Simulation summary

When RuPSe (P21/c, monoclinic) is calculated with r²SCAN, the volume is 16.4 Å³/atom.

When orthorhombic Ag3Sn is calculated with PBEsol, the density of states within about 0.4 eV of the Fermi level is 0.266 states/eV per atom.

When SrO2 (C2/c) is calculated with PBEsol, the mean electron effective mass is 1.03 m_e.

When SrHgBi intermetallic (P63mc, hexagonal) is calculated with PBEsol, the highest zone-centre vibration of the computed cell is 128.5 cm⁻¹.

When α-USi2 is calculated with r²SCAN, the computed band gap is 0.00 eV.

We ran MVS on terbium copper indium carbide (Tb2CuInC) (P4/mmm, tetragonal) and found that its density of states within about 0.4 eV of the Fermi level is 1.146 states/eV per atom, its spin polarisation near the Fermi level is -46.62 % and its largest spin moment on one atom is 6.051 μB.

When Ca2Rh2SiGeN2 (P21/m) (2 + 2 superlattice) is calculated with r²SCAN, the mean distance from Si to its nearest neighbour is 1.682 Å and the mean distance from Ge to its nearest neighbour is 1.791 Å.

We ran PBEsol on C49 HfGe2 and found that its computed band gap is 0.00 eV. Measurements on it find a band gap of 0 eV (a metal, no gap).